- rutile-type CoF2: SevenNet-l3i5 (machine-learned potential) compression modulus 94 GPa [measured: bulk modulus 102 GPa]